Calculated properties

| formula | space group | case | functional | net magnetization [μB/atom] | measured |
|---|---|---|---|---|---|
| rhombohedral NiCo | R-3m | - | LDA | 1.10 | Co0.5Ni0.5 (alloy, fcc, Fm-3m): saturation moment per atom = 1.173 μB (298 K) |
| IrCo2Ni | R-3m | on the lattice of FeCo2Ni | PBEsol | 0.97 | - |